{"compound": "orthorhombic AlCo3Hf3In2Ir3", "space_group": "Imm2", "method": "vdW-DF2", "remark": "doubtful: it includes the strain energy of another functional's geometry", "mixing energy relative to HfIrCoAl and HfIrCoIn in the F-43m structure [meV per atom]": -0.061}